Simulation summary

| formula | space group | case | theory | remark | result |
|---|---|---|---|---|---|
| AgScF4 | R-3m | - | PBE | doubtful | harmonic mean of the directional hole effective masses 5.173 m_e |
| vacancy-ordered double perovskite Cs2SnCl6 | Fm-3m | - | PBE | doubtful | harmonic mean of the directional hole effective masses 2.245 m_e |
| Al₂GaInO₆ | Cm, #8 | +0.75% biaxial strain parallel to (010) | LDA | - | harmonic mean of the directional hole effective masses 2.901 m_e; energy relative to the unstrained structure 1.350 meV per atom; average in-plane normal stress (+ tensile, − compressive) 2.674 GPa |
| Y4CdAs4S | R3m | -1% uniaxial strain along [0001] | PBE | - | harmonic mean of the directional hole effective masses 1.763 m_e; energy relative to the unstrained structure 0.377 meV per atom; uniaxial tensile stress (negative in compression) -0.342 GPa |
| Ag₃NaI₄ | P4̄3m, #215 | +0.75% biaxial strain parallel to (001) | PBEsol | - | harmonic mean of the directional hole effective masses 0.527 m_e; energy relative to the unstrained structure 0.142 meV per atom; average in-plane normal stress (+ tensile, − compressive) 0.097 GPa |
| BaSrTi2O6 | Pm | +1.6% biaxial strain in the (100) plane | PBEsol | doubtful | harmonic mean of the directional hole effective masses 1.199 m_e |
| NbCu₃S₄ | P4̄3m, #215 | keeping the Cu₃VS₄ lattice | PBE | - | harmonic mean of the directional hole effective masses 0.785 m_e |
| CuTaO3 | R-3c | - | PBE | doubtful | harmonic mean of the directional hole effective masses 2.385 m_e |